First-principles data

- tetragonal ordered Ca$_2$Zn$_{0.5}$Cd$_{0.5}$Si in P4/mmm: MS-PBEl (remark: doubtful: it includes the strain energy of another functional's geometry) mixing energy relative to Ca$_2$ZnSi and Ca$_2$CdSi in the Fm$\bar{3}$m structure 0.486 meV atom⁻¹
- cubic ordered Ca$_2$Zn$_{0.75}$Cd$_{0.25}$Si in Pm$\bar{3}$m: r2SCAN mixing energy relative to Ca$_2$ZnSi and Ca$_2$CdSi in the Fm$\bar{3}$m structure 0.751 meV atom⁻¹